According to DFT-r2SCAN, a Zn atom (bonded to 3 O; to 4 O without the defect; 1.48 Å from the defect) at an O vacancy (charge 0; the missing O was bonded to 1 Ga and 2 Zn; nearest metals Ga at 1.4 Å, Zn at 1.5 Å, Zn at 2.1 Å, Zn at 3.1 Å and In at 3.5 Å) in amorphous In-Ga-Zn oxide (In:Ga:Zn = 2:1:3) (remark: not checked against measurements; a learned potential made the glass; with the core hole its sign may differ) has an initial-state Zn 1s core-level binding energy shift relative to the Zn average in the defect-free film of 0.55 eV and an initial-state ΔBE(Zn 1s) vs. the same atom without the defect of 0.93 eV.

At the DFT-r2SCAN level, an O atom (bonded to 3 In; 3.11 Å from the defect) at an O vacancy with one H 2.8 Å away (charge -1; as H on metal; the missing O was bonded to 3 In; the metals nearest to the vacant site are In at 1.9 Å, In at 2.0 Å, In at 2.5 Å, In at 3.1 Å and In at 3.2 Å) in amorphous oxide with a metal composition of In:Ga:Zn = 4:2:3 (remark: not checked against measurements; a learned potential made the glass; metals trap two of the electrons, and in HSE06 such forms are almost never as stable as charge +1; without the cell's charged background, about 0.2 eV higher per unit of positive charge; with the core hole its sign may differ) shows an initial-state O 1s core-level binding energy shift relative to the O average in the defect-free film of -0.35 eV and an initial-state ΔBE(O 1s) vs. the same atom without the defect of -0.02 eV.

At the optB88-vdW//rev-vdW-DF2 level, the decomposition of Rh(CH₂CHCH₂)(CO)₂* to Rh(CH₂CHCH₂)(CO)* + CO* on CH₃CH(CH₂)CH₃-covered Al/Rh-terminated RhAl(110) at 2.0 CH₃CH(CH₂)CH₃/nm² (A = 1.01 nm²) (remark: the same calculation in rev-vdW-DF2 missed its lab check on clean surfaces' barriers; the layer rearranges into a higher form than its reference, and a lower one may exist) shows a transition-state energy relative to the adsorbed reactant of 0.26 eV, an E_TS − E(gas-phase reactant) of -2.83 eV and a change in transition-state energy from the clean surface, with both energies relative to the gas of -0.20 eV.

At the HSE06 on r²SCAN+rVV10 geometries level, a freestanding (001)-oriented tetragonal HfO₂ (P42/nmc) thin film with a thickness of 6 cation layers (H₂O adsorbed on both surfaces at 4 per 25 Å² each, indexed to lattice parameters 3.6, 3.6 and 5.2 Å) (remark: not checked against measurements; it may have no barrier to the lower form; some molecules are loosely bound and turn easily; sensitive to the arrangement of H; only metastable; the k-mesh can miss a band edge) shows an ionization energy averaged over both surfaces of 8.18 eV, an electron affinity E_vac − E_C (avg. of both sides) of 2.00 eV and a computed energy gap (counting any surface states) of 6.18 eV.